Calculations on an In atom (bonded to 5 O; to 6 O without the defect; 2.90 Å from the defect) at interstitial H (charge +1; as a hydroxyl; nearest metals Zn at 2.4 Å, In at 2.7 Å, In at 2.9 Å, Zn at 2.9 Å and In at 2.9 Å) in amorphous form of InGaZnO₄ with DFT (r2SCAN) (remark: such values missed their lab check, which had only other elements; a learned potential made the glass; includes a lasting rearrangement of the glass) yield a quadrupole coupling C_Q of ¹¹⁵In of 248 MHz and a field-gradient asymmetry η of 0.74.